Computed values

monoclinic YSc3Hf4Ag4 (space group Cm) was studied in HSEsol, where its average volume per atom equals 21.0 Å³/atom.
Within vdW-DF2, MgZn3Se2Te2 (space group P3m1) (-3.6% biaxial strain in the (0001) plane) is found to have an average volume per atom of 28.2 Å³/atom.